First-principles data

Q: What does r²SCAN give for a Ga atom (neighbours O at 1.82, 1.82 and 1.88 Å; nearest metal In at 3.01 Å; 1.71 Å from the defect) with the most spin in its sphere at an O vacancy (charge +1; the missing O was bonded to 2 In and 2 Ga; nearest metals Ga at 1.7 Å, In at 2.0 Å, In at 2.4 Å, Ga at 2.5 Å and Ga at 3.4 Å) in a-In-Ga-O (cation ratio In:Ga = 1:2) (remark: a learned potential made the glass; this form is never the stable one in HSE06)?
A: The l = 0 component of the spin population in the atom's PAW augmentation sphere is 0.058 electrons, the p-projected spin density integrated over the atomic PAW sphere is 0.093 electrons and the d spin density integrated over the atom's PAW sphere is 0.011 electrons.

Q: What does LAK on r2SCAN geometries give for an H atom (neighbours Ga at 1.59 Å (which has 3 O), Zn at 2.02 Å (4 O); nearest O at 2.46 and 2.69 Å) at an O vacancy holding one H (charge 0; as H on metal; the missing O was bonded to 2 In, 1 Ga and 1 Zn; nearest metals Zn at 2.0 Å, Ga at 2.2 Å, In at 2.6 Å, In at 2.9 Å and Ga at 3.2 Å) in a-InGaZnO₄ (low density, 4.75 g/cc) (remark: a learned potential made the glass; this form is never the stable one in HSE06)?
A: The l = 0 component of the spin population in the atom's PAW augmentation sphere is 0.002 electrons.

Q: What does r²SCAN give for an In atom (neighbours O at 2.08, 2.12, 2.12, 2.14 and 2.57 Å; nearest metal Zn at 3.08 Å; 4.21 Å from the defect) at an O vacancy (charge +1; the missing O was bonded to 1 In, 1 Ga and 2 Zn; nearest metals Zn at 1.7 Å, Zn at 2.0 Å, In at 2.3 Å, Ga at 2.9 Å and Ga at 3.7 Å) in amorphous In-Ga-Zn oxide (In:Ga:Zn = 1:1:2) (remark: a learned potential made the glass; this form is never the stable one in HSE06)?
A: The l = 0 component of the spin population in the atom's PAW augmentation sphere is 0.003 electrons, the p-projected spin density integrated over the atomic PAW sphere is 0.001 electrons and the d spin density integrated over the atom's PAW sphere is 0.000 electrons.

Task: estimate the r²SCAN result for an O atom (neighbours Ga at 1.80 Å (which has 4 O), Ga at 1.86 Å (3 O), Zn at 2.03 Å (5 O); 3.07 Å from the defect) at an O vacancy (charge +1; the missing O was bonded to 2 Ga and 1 Zn; nearest metals Ga at 1.7 Å, Ga at 2.9 Å, Zn at 3.0 Å, Ga at 3.0 Å and Ga at 3.7 Å) in a-Ga-Zn-O (cation ratio Ga:Zn = 1:1) (remark: a learned potential made the glass; this form is never the stable one in HSE06).
Answer: l = 0 component of the spin population in the atom's PAW augmentation sphere 0.006 electrons and p-projected spin density integrated over the atomic PAW sphere 0.044 electrons

Task: estimate the r²SCAN result for an O atom (neighbours Ga at 1.81 Å (which has 3 O), Ga at 1.89 Å (4 O), In at 2.36 Å (6 O); 2.26 Å from the defect) at an O vacancy (charge +1; the missing O was bonded to 3 Ga; nearest metals Ga at 1.7 Å, Ga at 1.9 Å, Ga at 2.3 Å, In at 3.5 Å and Ga at 3.7 Å) in a-In-Ga-O (cation ratio In:Ga = 1:5) (remark: a learned potential made the glass; this form is never the stable one in HSE06).
Answer: l = 0 component of the spin population in the atom's PAW augmentation sphere 0.004 electrons and p-projected spin density integrated over the atomic PAW sphere 0.085 electrons

Q: What does HSE06 on r2SCAN geometries give for an In atom (neighbours O at 2.05, 2.08, 2.11, 2.17 and 2.26 Å; nearest metal Zn at 3.23 Å; 4.68 Å from the defect) at an O vacancy (charge +1; the missing O was bonded to 1 In, 1 Ga and 1 Zn; nearest metals Ga at 1.6 Å, Zn at 1.7 Å, In at 2.3 Å, Zn at 3.4 Å and In at 3.5 Å) in a-In–Ga–Zn–O with cation ratio In:Ga:Zn = 5:1:3 (remark: a learned potential made the glass; it may ionize in a larger cell; this form is never the stable one in HSE06)?
A: The l = 0 component of the spin population in the atom's PAW augmentation sphere is 0.004 electrons, the p-projected spin density integrated over the atomic PAW sphere is 0.004 electrons and the d spin density integrated over the atom's PAW sphere is 0.001 electrons.

Q: What does HSE06 on r2SCAN geometries give for an In atom (neighbours O at 2.07, 2.09, 2.11, 2.13 and 2.36 Å; nearest metal In at 3.26 Å; 1.96 Å from the defect) at an O vacancy holding one H (charge 0; as H on metal; the missing O was bonded to 4 In; nearest metals In at 1.9 Å, In at 2.0 Å, In at 2.4 Å, In at 3.8 Å and In at 3.8 Å) in amorphous In-Ga oxide (In:Ga = 3:1) (remark: a learned potential made the glass; it may ionize in a larger cell; this form is never the stable one in HSE06)?
A: The l = 0 component of the spin population in the atom's PAW augmentation sphere is 0.018 electrons, the p-projected spin density integrated over the atomic PAW sphere is 0.014 electrons and the d spin density integrated over the atom's PAW sphere is 0.007 electrons.

Task: estimate the HSE06 on r2SCAN geometries result for an H atom (neighbours Ga at 1.57 Å (which has 3 O), Ga at 2.08 Å (4 O); nearest O at 2.53 and 2.67 Å) at an O vacancy holding one H (charge 0; as H on metal; the missing O was bonded to 3 Ga; nearest metals Ga at 1.7 Å, Ga at 2.2 Å, Ga at 2.4 Å, Ga at 3.1 Å and Zn at 3.5 Å) in a-Ga-Zn-O (cation ratio Ga:Zn = 5:1) (remark: a learned potential made the glass; this form is never the stable one in HSE06).
Answer: l = 0 component of the spin population in the atom's PAW augmentation sphere 0.029 electrons

Task: estimate the HSE06 on r2SCAN geometries result for an O atom (neighbours In at 2.15 Å (which has 5 O), In at 2.18 Å (5 O), In at 2.21 Å (6 O), In at 2.22 Å (5 O); 2.6 Å from the defect) at an O vacancy (charge +1; the missing O was bonded to 3 In and 1 Zn; nearest metals In at 2.0 Å, Zn at 2.1 Å, In at 2.3 Å, In at 2.3 Å and In at 3.7 Å) in a-In–Ga–Zn–O with cation ratio In:Ga:Zn = 2:1:1 (remark: a learned potential made the glass; it may ionize in a larger cell; this form is never the stable one in HSE06).
Answer: l = 0 component of the spin population in the atom's PAW augmentation sphere 0.010 electrons and p-projected spin density integrated over the atomic PAW sphere 0.026 electrons

Task: estimate the HSE06 on r2SCAN geometries result for an O atom (neighbours Zn at 1.90 Å (which has 3 O), In at 2.21 Å (4 O), In at 2.27 Å (4 O), In at 2.37 Å (6 O); 2.87 Å from the defect) at an O vacancy (charge +1; the missing O was bonded to 1 In and 3 Zn; nearest metals In at 2.2 Å, Zn at 2.2 Å, Zn at 2.3 Å, Zn at 2.5 Å and Zn at 3.7 Å) in amorphous In-Ga-Zn oxide (In:Ga:Zn = 2:1:2) (remark: a learned potential made the glass; it may ionize in a larger cell; this form is never the stable one in HSE06).
Answer: l = 0 component of the spin population in the atom's PAW augmentation sphere 0.012 electrons and p-projected spin density integrated over the atomic PAW sphere 0.055 electrons

Task: estimate the r²SCAN result for an In atom (neighbours O at 2.05, 2.05, 2.08 and 2.10 Å; nearest metal Zn at 3.06 Å; 2.52 Å from the defect) at an O vacancy (charge +1; the missing O was bonded to 4 In; nearest metals In at 1.9 Å, In at 2.0 Å, In at 2.5 Å, Zn at 2.9 Å and In at 3.0 Å) in a-In-Zn-O (cation ratio In:Zn = 1:2) (remark: a learned potential made the glass; it may ionize in a larger cell; this form is never the stable one in HSE06).
Answer: l = 0 component of the spin population in the atom's PAW augmentation sphere 0.001 electrons, p-projected spin density integrated over the atomic PAW sphere -0.001 electrons and d spin density integrated over the atom's PAW sphere 0.001 electrons

Q: What does HSE06 on r2SCAN geometries give for an In atom (neighbours O at 2.11, 2.12, 2.14, 2.17 and 2.27 Å; nearest metal Ga at 3.04 Å; 2.3 Å from the defect) at an O vacancy (charge +1; the missing O was bonded to 1 In, 2 Ga and 1 Zn; nearest metals Ga at 1.8 Å, Ga at 2.3 Å, In at 2.3 Å, Zn at 2.8 Å and Ga at 3.4 Å) in a-In–Ga–Zn–O with cation ratio In:Ga:Zn = 2:3:1 (remark: a learned potential made the glass; this form is never the stable one in HSE06)?
A: The l = 0 component of the spin population in the atom's PAW augmentation sphere is 0.026 electrons, the p-projected spin density integrated over the atomic PAW sphere is 0.028 electrons and the d spin density integrated over the atom's PAW sphere is 0.012 electrons.